* clean α-Al2O3(0001) surface with an adsorbed Nb_2 cluster, lowest-energy structure found, unreacted with the surface: rev-vdW-DF2 (remark: the same calculation in r2SCAN+rVV10 missed its lab check; the program warned about an electronic state) binding energy per atom against free atoms (positive if bound) 4.33 eV